Compound  Space group  System  Functional  Long-time d-shell moment in the paramagnet (maximum over sites) [Bohr magnetons]  Largest unscreened (instantaneous) d-shell local moment [Bohr magnetons]
Mn3Si  Fm-3m, #225  point defect Ni_Si, site fraction 1/8  PBEsol+DMFT  2.749  3.095